crystal; case; functional; remark; desorption energy of the volatile etch product [eV]
YF3(010); reaction Y(HCOO)3* → Y vacancy + Y(HCOO)3(g) at a top Y atom (originally bonded to 8 F), 1.66 nm² cell; ωB97M-V//r²SCAN+rVV10; "not checked against measurements; a state may be metastable"; 6.58
fluorinated monoclinic HfO2(-111), with 18.3 F per nm²; "reaction Hf(HCOO)3* + F* → Hf vacancy + HfF(HCOO)3(g) at a top Hf atom (originally bonded to 6 F; already out on the surface, 6.3 Å from its lattice site), in a rebuilt form of the surface, 1.31 nm² cell"; ωB97M-V//r²SCAN+rVV10; "not checked against measurements; includes a rearrangement of the surface; the surface has many rebuilt forms, and lower ones may exist; the surface is metastable, as it has a lower form"; 3.91
(001) surface of CuCl₂; reaction Cu(dmae)* + Cl* → Cu vacancy + CuCl(dmae)(g) (dmae = 2-dimethylaminoethoxide) at a top Cu atom (originally bonded to 4 Cl), 1.67 nm² cell; HSE06-D3(BJ)//r²SCAN+rVV10; "not checked against measurements; a lower magnetic state may exist; its electronic state is in doubt"; 3.17
amorphous form of HfF₄; reaction Hf(OCH3)4* → Hf vacancy + Hf(OCH3)4(g) at a top Hf atom (originally bonded to 6 F), 1.39 nm² cell; ωB97M-V//r²SCAN+rVV10; "not checked against measurements; a state may be metastable; one site of one small amorphous model"; 4.02
pristine NiO(100) surface; reaction NiCl2(py)2* + 2 H* (on O) → Ni vacancy holding 2 H + NiCl2(py)2(g) (py = pyridine) at a top Ni atom (originally bonded to 5 O), 1.38 nm² cell; rev-vdW-DF2//r²SCAN+rVV10; "not checked against measurements; a structure isn't fully relaxed; another spin state is close in energy"; 2.31
fivefold-coordinated site on the α-AlF₃ (01-12) surface; reaction Al(SCH3)3* → Al vacancy + Al(SCH3)3(g) at a top Al atom (originally bonded to 5 F), 1.92 nm² cell; HSE06-D3(BJ)//r²SCAN+rVV10; "not checked against measurements; a state may be metastable"; 3.77
(0001) surface of LaF₃; reaction La(NH2)3* → La vacancy + La(NH2)3(g) at a top La atom (originally bonded to 9 F), 1.33 nm² cell; HSE06-D3(BJ)//r²SCAN+rVV10; "not checked against measurements; a state may be metastable"; 5.72
β-PbF2(111); reaction Pb(NH3)2* + 2 F* → Pb vacancy + PbF2(NH3)2(g) at a top Pb atom (originally bonded to 7 F), 1.35 nm² cell; RPBE//r²SCAN+rVV10; "not checked against measurements; a state may be metastable; the vacancy's form may be peculiar to r2SCAN+rVV10"; 2.19
amorphous SiO₂ presenting 1.4 free OH per nm²; reaction Si(acac)4* + 4 H* (on O) → Si vacancy holding 4 H + Si(acac)4(g) at a top Si atom (originally bonded to 4 O), 1.45 nm² cell; r²SCAN+rVV10; "not checked against measurements; a state may be metastable; another Si also takes a fifth neighbour, which the equation doesn't show; one patch of a glass that a learned potential made; the site is in a strained three-membered ring; the surface is metastable, as it has a lower form"; 2.72
(111) surface of SrF₂; reaction Sr(CF3COO)* + F* → Sr vacancy + SrF(CF3COO)(g) at a top Sr atom (originally bonded to 7 F), 1.29 nm² cell; rev-vdW-DF2//r²SCAN+rVV10; not checked against measurements; 5.75
FeF3(01-12) at its fivefold site; reaction FeCl* + 2 F* → Fe vacancy + FeF2Cl(g) at a top Fe atom (originally bonded to 5 F), 1.33 nm² cell; HSE06-D3(BJ)//r²SCAN+rVV10; "not checked against measurements; a state may be metastable"; 4.05
CoCl₂(10-14) with one added CoCl₂ unit; reaction Co(hfac)2* → Co(hfac)2(g) at the added Co atom (originally bonded to 4 Cl), 1.49 nm² cell; ωB97M-V//r²SCAN+rVV10; "not checked against measurements; another spin state is close in energy"; 1.52